Simulation summary

Ga2PtCa, thin (010)-oriented layer, ~10 Å thick, outermost Ca replaced by Ba by optB88-vdW (remark: doubtful) => density of states N(E) averaged over approximately EF ± 0.2 eV 0.555 states/eV per atom
Heusler TiCo2Al (space group Fm-3m) by r²SCAN (remark: doubtful: the average over energy may be far from the value at the Fermi level itself, and can even change the other way) => spin polarisation near the Fermi level 83.89 %
(0 1 0) Al2GaPdRh2Hf3 surface (space group Amm2, No. 38), 12.4 Å thick film by r²SCAN => mean nearest-neighbor separation 2.628 Å, slab thickness between the outermost nuclei 10.78 Å, minimum atomic pair distance r_min 2.539 Å
antifluorite IrK2Br6 by r²SCAN => density of states N(E) averaged over approximately EF ± 0.2 eV 0.883 states/eV per atom
(1 1 0) Pt2La3Si4 surface (space group C2/m, No. 12), 7.8 Å thick film by OFR2 (remark: doubtful: it includes the strain energy of another functional's geometry) => E_surf 1.31 J/m²
ZrHfN2 (space group P-6m2, No. 187) by optB88-vdW (remark: doubtful: it includes the strain energy of another functional's geometry) => formation energy -2.05 eV atom⁻¹
MnLaGe (space group P4/nmm, No. 129), neutral vacancy on the manganese sublattice (V_Mn), 24-atom supercell by HSEsol => total spin moment ms of the cell 25.59 Bohr magnetons, maximum spin magnetic moment on a single atom 3.972 Bohr magnetons
Ga6Te4SeS (space group Cm, No. 8), two-dimensional structure, 1 ML by HSE12 (remark: doubtful) => ionization potential (IP) 5.89 eV
TlNiGaF6 (space group P312), (11-20) surface, 10.4 Å film by GGA-PBEsol => ionization potential (IP) 6.18 eV
SrGe3 (space group I4/mmm, No. 139) by r²SCAN => density of states N(E) averaged over approximately EF ± 0.4 eV 0.375 states/eV per atom
Ag2TeI4 (space group I4/m), (100) surface, 4.0 Å film by GGA-PBEsol => E_surf 0.23 J/m²
Mo3W2S2Se8, vanadium at the molybdenum position (site 3 of 3) in a sheet, 1 out of 6 by HSE (remark: doubtful) => total spin moment ms of the cell 1 Bohr magnetons
stannite ZnCu2GeS4, rhodium at the copper position (Rh_Cu), 1 out of 8 by GGA-PBEsol (remark: doubtful: the moment doesn't fit the electron count, so bands are partly filled on this k-mesh) => total spin moment ms of the cell 0.666 Bohr magnetons, maximum spin magnetic moment on a single atom 0.337 Bohr magnetons
MoTa3C2 (space group P3m1, No. 156), neutral vacancy on the tantalum sublattice (V_Ta) (site 1 of 3), 24-atom supercell by v2-sregTM => density of states N(E) averaged over approximately EF ± 0.4 eV 0.405 states/eV per atom
AlCuNiTi, thin (110)-oriented layer, ~8 Å thick, outermost Al replaced by Ir by r²SCAN => vacuum work function 4.78 eV
Hf2Ti3Cr2N7 (space group R3m, No. 160), carbon at the nitrogen position (C_N) (site 2 of 7), 14.3% C-doped by GGA-PBEsol => a-axis lattice constant 3.046 Å, unit-cell parameter c 50.84 Å, mean dopant-site bond length (CN = 6) 2.085 Å, relative change in volume per atom 0.791 %
Mo3NbAs6 (space group Cm, No. 8), neutral boron interstitial (B_i), 30-atom supercell by GGA-PBEsol => density of states N(E) averaged over approximately EF ± 0.4 eV 0.428 states/eV per atom
Ta7YSe4 (space group Amm2, No. 38), middle impurity pair by HSE06+D3(BJ) => density of states N(E) averaged over approximately EF ± 0.4 eV 0.411 states/eV per atom
Ni4Pd2Pt (space group R3m, No. 160), copper at the nickel position (Cu_Ni) (next to 6 Ni, 3 Pd and 3 Pt), 6.25% Cu-doped by r²SCAN => density of states N(E) averaged over approximately EF ± 0.4 eV 0.863 states/eV per atom, spin polarisation near the Fermi level -64.01 %, total spin moment ms of the cell 15.25 Bohr magnetons, maximum spin magnetic moment on a single atom 1.009 Bohr magnetons
WMoS2Se2, sheet by vdW-DF2 (remark: doubtful) => electron affinity χ 4.98 eV
(11-20) AgAuMgSr surface (space group R3m, No. 160), 11.7 Å thick film by r²SCAN+SOC => calculated band gap 0.00 eV
Sn2HgBi2 (space group P-1), (001) surface, 5.7 Å film by GGA-PBEsol => calculated band gap 0.00 eV
CoCu2Al3 (space group P3m1), (11-20) surface, 4.1 Å film by vdW-DF-cx (remark: doubtful) => total magnetic moment per atom 0.21 μB/atom
AlGa5N5As (space group P3, No. 143), indium at the gallium position (In_Ga) (site 3 of 3), 6.67% In-doped by DFT-LDA => median of the optical transition energies 5.834 eV